First-principles data

Within r2SCAN meta-GGA, a neutral Pd vacancy defect (site 1 of 5) in VCrPd₁₄ [P4/mmm, tetragonal] (32-atom cell) is found to have an electronic density of states near the Fermi level (within about 0.4 eV) of 1.200 states/eV per atom, a spin polarisation near the Fermi level of 30.28 %, a total magnetization of the cell of 7.131 μB and a maximum local spin moment of 3.396 μB.
A P atom occupying a Se lattice site (4-fold site) in BaYCuSe₃ [Cmcm, orthorhombic] (1 in 18) was studied in r2SCAN meta-GGA, where its calculated widest gap in the density of states around EF equals 1.134 eV and its calculated HOMO-LUMO gap equals 0.000 eV.
Within HSE06 hybrid DFT, a Se atom occupying a S lattice site in a sheet of ZrS₂ (5.56% Se) is found to have an electron affinity of 5.04 eV.
A Pt atom occupying a Si lattice site in Fe₂Si [P-3m1, trigonal] (1 in 12) was studied in DFT (PBEsol), where its electronic density of states near the Fermi level (within about 0.4 eV) equals 0.770 states/eV per atom, its spin polarisation near the Fermi level equals 20.07 %, its total magnetization of the cell equals 25.92 μB and its maximum local spin moment equals 2.532 μB.